Au (I4/mmm) by HSE06 -> DOS within ~0.4 eV of E_F 0.237 states/eV per atom
Rb₂CdF₂Cl₂ (I4/mmm, #139), external pressure of 6 GPa by vdW-DF3-opt2 -> calculated E_gap 3.97 eV
1T-palladium diselenide, [0001], [11̄00] shear strain component = +2.25% by PBEsol -> lowest ω_opt(Γ) (< 0 if imaginary) 111.9 cm⁻¹
MnCo (Pmma), +1% biaxial strain in the (001) plane by r²SCAN -> lowest ω_opt(Γ) (< 0 if imaginary) 153.8 cm⁻¹